1. lithium niobate-type ZnGeO3, point defect Ga_Zn, substituted fraction x = 1/8: DFT-r2SCAN substitution energy 0.74 eV
2. palmierite-type Nb2Ba3O8, point defect Sr_Ba (4-fold site), substituted fraction x = 1/6: PET-OMat-S (machine-learned potential) substitution energy 0.09 eV
3. WMoC2 in Imm2, Se substituting for C (next to 4 Mo and 2 W), 1 in 16: DFT-HSE06 substitution energy 2.83 eV
4. Hf5Si4 in #92, point defect Sb_Si (site 1 of 2), substituted fraction x = 1/16: SG4 (remark: doubtful: it includes the strain energy of another functional's geometry) substitution energy 1.24 eV
5. stannite SnCdCu2Se4, point defect N_Se, substituted fraction x = 1/16: DFT-r2SCAN substitution energy 2.42 eV
6. NaRb5O2Te in #123, point defect As_Te, substituted fraction x = 1/4: DFT-PBEsol substitution energy 2.77 eV
7. A15 Nb3Ge in Pm-3n, Rh substituting for Ge, 1 in 8: DFT-HSE06 substitution energy -0.07 eV
8. Ca2RhPt3Si4 in C222, Zn substituting for Si (site 3 of 3), 1 in 12: PET-OMat-S (machine-learned potential) substitution energy 0.88 eV